Q: What does LDA give for Fe<sub>9</sub>Ge in C2/m, monoclinic?
A: The density of electronic states g(E) within roughly 0.2 eV on either side of the Fermi level is 0.846 states/eV per atom, the DOS spin polarization near E<sub>F</sub> is -5.84 % and the highest spin moment of any atom is 2.390 μB.